## Y2O3 (yttrium oxide) [#11], +0.75% biaxial strain in the (010) plane
DFT (LDA) results
orientationally averaged effective hole mass (harmonic average): 1.172 m_0
E_strained − E_unstrained: 1.700 meV/atom
avg. in-plane stress (+ = tension): 2.745 GPa